{"formula": "Zr₃NiN", "sg": "Cmcm, #63", "xc": "r2SCAN+rVV10", "density [g/cm³]": 7.18, "energy relative to the most stable decomposition products [meV atom⁻¹]": -39, "E_coh per atom [eV atom⁻¹]": 6.61, "density of states at the Fermi energy [per eV per atom]": 0.46}
{"formula": "PbMg2F6", "sg": "P-31m", "xc": "r2SCAN+rVV10", "density [g/cm³]": 4.97, "energy relative to the most stable decomposition products [meV atom⁻¹]": 37, "E_coh per atom [eV atom⁻¹]": 4.75}
{"formula": "NaBaScH₆", "sg": "F4̄3m, #216", "xc": "r2SCAN", "density [g/cm³]": 2.57, "energy relative to the most stable decomposition products [meV atom⁻¹]": 188, "E_coh per atom [eV atom⁻¹]": 2.71}
{"formula": "Li₃PdH₄", "sg": "Pm3̄m, #221", "xc": "r2SCAN", "density [g/cm³]": 3.58, "energy relative to the most stable decomposition products [meV atom⁻¹]": 13, "E_coh per atom [eV atom⁻¹]": 2.69, "density of states at the Fermi energy [per eV per atom]": 0.08}
{"formula": "TlAuI₂", "sg": "R3̄m, #166", "xc": "r2SCAN+rVV10", "density [g/cm³]": 7.71, "E_coh per atom [eV atom⁻¹]": 2.55}
{"formula": "MgPt", "sg": "P4/mmm, #123", "xc": "r2SCAN", "density [g/cm³]": 11.79, "energy relative to the most stable decomposition products [meV atom⁻¹]": -99, "E_coh per atom [eV atom⁻¹]": 4.61, "density of states at the Fermi energy [per eV per atom]": 0.20}
{"formula": "Ho₂Yb₇O₁₀", "sg": "Cmcm, #63", "xc": "r2SCAN", "density [g/cm³]": 10.87, "energy relative to the most stable decomposition products [meV atom⁻¹]": 38}
{"formula": "MgAgAlSb₂", "sg": "P4̄m2, #115", "xc": "r2SCAN", "density [g/cm³]": 5.13, "energy relative to the most stable decomposition products [meV atom⁻¹]": 176, "E_coh per atom [eV atom⁻¹]": 2.76, "density of states at the Fermi energy [per eV per atom]": 0.17}
{"formula": "Ti₃As", "sg": "Pm3̄n, #223", "xc": "PBEsol", "density [g/cm³]": 5.96, "density of states at the Fermi energy [per eV per atom]": 1.53}
{"formula": "SrTa₂Cl₁₂", "sg": "I4̄2d, #122", "xc": "r2SCAN+rVV10", "density [g/cm³]": 3.54, "energy relative to the most stable decomposition products [meV atom⁻¹]": 1, "E_coh per atom [eV atom⁻¹]": 4.20}
{"formula": "La₄Si₂PSe₂", "sg": "P3̄m1, #164", "xc": "PBEsol", "density [g/cm³]": 5.88, "density of states at the Fermi energy [per eV per atom]": 0.45}
{"formula": "ScSe", "sg": "P-6m2", "xc": "r2SCAN", "density [g/cm³]": 4.96, "E_coh per atom [eV atom⁻¹]": 5.05, "density of states at the Fermi energy [per eV per atom]": 0.279}
{"formula": "Li2LaPd", "sg": "Cmcm", "xc": "r2SCAN", "density [g/cm³]": 4.87, "energy relative to the most stable decomposition products [meV atom⁻¹]": 83, "E_coh per atom [eV atom⁻¹]": 3.14, "density of states at the Fermi energy [per eV per atom]": 0.73}
{"formula": "YAgS₂", "sg": "P3₁21, #152", "case": "spin-unpolarized", "xc": "r2SCAN", "density [g/cm³]": 4.89}
{"formula": "NbNiAl", "sg": "F-43m", "xc": "r2SCAN", "density [g/cm³]": 6.25, "energy relative to the most stable decomposition products [meV atom⁻¹]": 95, "E_coh per atom [eV atom⁻¹]": 5.30}
{"formula": "Cu₂CoAlO₄", "sg": "P3̄m1, #164", "xc": "r2SCAN", "density [g/cm³]": 5.85, "energy relative to the most stable decomposition products [meV atom⁻¹]": -1, "E_coh per atom [eV atom⁻¹]": 5.13}